Compound, Symmetry, Theory, Remark, Conduction-band effective mass [m_0]
barium calcium tin selenide Ba2CaSnSe4, "P2/m, monoclinic", GAM, doubtful, 0.48
barium magnesium sulfide Ba2MgS3, "Immm, orthorhombic", DFT (PBEsol), -, 0.43
magnesium cadmium zinc selenide MgCdZnSe3, "P1, triclinic", r2SCAN meta-GGA, -, 0.15
GaIn3TeSe2S, "Cm, monoclinic", r2SCAN+D3(BJ), -, 0.17
barium strontium magnesium phosphide Ba3SrMg2P4, "Cm, monoclinic", r2SCAN meta-GGA, -, 0.42
SnZnBeSiAs4, "I-4, tetragonal", r2SCAN+D3(BJ), -, 0.29
Mg2SeTe, "R-3m, rhombohedral", SOGGA11, -, 0.27
Al2InGa2As5, Cm, HISS, -, 0.11
VCdBr4, C2/m, HSE06+D3(BJ), -, 0.33
scandium indium nitride ScInN2, "C2/m, monoclinic", mBEEF, doubtful, 0.49
mercury indium lead chloride HgIn2PbCl4, "C2/m, monoclinic", DFT-LDA, -, 0.31
Zn3MgNa2Rb2As4, "Fmm2, orthorhombic", r2SCAN meta-GGA, -, 0.11
Cd2MgCaSe4, P2/m, mTASK, -, 0.28
cadmium zinc sulfide CdZn4S5, "R3m, rhombohedral", DFT-LDA, -, 0.14
lead zinc oxide PbZn3O4, "P-4m2, tetragonal", revTPSS, -, 0.18
SnMgAg2S3Se, "Cm, monoclinic", HSE06 hybrid DFT, -, 0.20